alpha-Al$_2$O$_3$ in No. 167, (V$_\text{Al}$–F$_\text{O}$) defect complex, charge 0, spin 1, about C1 symmetry, nucleus: Al with 6 O at 1.85 to 1.99 Å, 1.86 Å from the atom with the most spin by HSE06 (remark: the isotropic part lacks core polarization) → aluminum-27 A-tensor principal value closest to zero -8.56 MHz, principal ²⁷Al hyperfine coupling of second-largest magnitude -10.6 MHz, largest-magnitude principal value of the ²⁷Al hyperfine tensor -10.7 MHz
wurtzite AlN in No. 186, (V$_\text{Al}$–O$_\text{N}$) defect complex, charge 0, spin 1, about Cs symmetry, nucleus: Al with 4 N at 1.87 to 1.89 Å, 1.87 Å from the atom with the most spin, mean of 2 alike, the higher in isotropic coupling's size of 2 such by HSE06 (remark: the isotropic part lacks core polarization) → aluminum-27 A-tensor principal value closest to zero -12.8 MHz, principal ²⁷Al hyperfine coupling of second-largest magnitude -14.5 MHz, largest-magnitude principal value of the ²⁷Al hyperfine tensor -14.7 MHz